[DFT-r2SCAN] Al2F8FrRb (P4/mmm): net magnetization = 0.00 Bohr magnetons per atom
[r2SCAN+U] beta-mercuric chromate: net magnetization = 0.00 Bohr magnetons per atom
[DFT-HSE06] H2K4Pt (R-3m): net magnetization = 0.00 Bohr magnetons per atom
[DFT-PBE] Al2BeS3Se (R-3m): net magnetization = 0.00 Bohr magnetons per atom
[DFT-r2SCAN] potassium hydrogen sulfate (P212121): net magnetization = 0.00 Bohr magnetons per atom
[r2SCAN+U] BaLiMnO3 (Immm): net magnetization = 0.67 Bohr magnetons per atom
[PBE+U] ClMnO3Sr2 (P4/nmm) (remark: the magnetic order is undecided): net magnetization = 0.57 Bohr magnetons per atom
[r2SCAN+U] Ba2Mo5O10 (P-1): net magnetization = 0.12 Bohr magnetons per atom
[DFT-r2SCAN] Co2Ge3Se8 (I-4): net magnetization = 0.00 Bohr magnetons per atom
[DFT-PBE] Ca3GdMg4 (Im-3m): net magnetization = 1.01 Bohr magnetons per atom
[r2SCAN+rVV10] phosphorus (Im-3m): net magnetization = 0.00 Bohr magnetons per atom
[DFT-r2SCAN] CsAg2F6 (I422): net magnetization = 0.00 Bohr magnetons per atom
[DFT-r2SCAN] RuSiTa (Ima2): net magnetization = 0.00 Bohr magnetons per atom
[r2SCAN+U+rVV10] GaMoO3 (R32): net magnetization = 0.00 Bohr magnetons per atom
[DFT-r2SCAN] ThCl2F2 (C2/m): net magnetization = 0.00 Bohr magnetons per atom
[DFT-HSE06] AcO8RbW2 (I-4): net magnetization = 0.00 Bohr magnetons per atom
[DFT-r2SCAN] In7K2Sr (Cmcm): net magnetization = 0.00 Bohr magnetons per atom
[DFT-r2SCAN] B6Ir8Y3 (Fmmm): net magnetization = 0.00 Bohr magnetons per atom
[r2SCAN+rVV10] NaH4BO4 (C2): net magnetization = 0.00 Bohr magnetons per atom
[r2SCAN+rVV10] Eu3PbS4 (Cmmm): net magnetization = 2.62 Bohr magnetons per atom
[DFT-r2SCAN] Fe7Ge (Im-3m): net magnetization = 2.26 Bohr magnetons per atom
[r2SCAN+rVV10] Te8Se (C2): net magnetization = 0.00 Bohr magnetons per atom
[DFT-r2SCAN] C2IrN2Zn (Cmcm): net magnetization = 0.00 Bohr magnetons per atom
[DFT-PBE] K4Pd2Sn9 (I4mm): net magnetization = 0.00 Bohr magnetons per atom
[r2SCAN+rVV10] HgK2Se2 (I4/mmm): net magnetization = 0.00 Bohr magnetons per atom
[DFT-PBE] Pd2Si3Zr3 (Cmcm): net magnetization = 0.00 Bohr magnetons per atom
[DFT-HSE06] Cu4NaP2Rb (R3m): net magnetization = 0.00 Bohr magnetons per atom
[r2SCAN+rVV10] CsGeI6K (I-4): net magnetization = 0.00 Bohr magnetons per atom
[r2SCAN+rVV10] F6RaTh (R-3): net magnetization = 0.00 Bohr magnetons per atom
[DFT-r2SCAN] Li3MnN2 (Ibam): net magnetization = 0.17 Bohr magnetons per atom
[DFT-r2SCAN] CoNa2OTe (Ima2): net magnetization = 0.00 Bohr magnetons per atom
[DFT-r2SCAN] H7Mg2Mn (P42): net magnetization = 0.00 Bohr magnetons per atom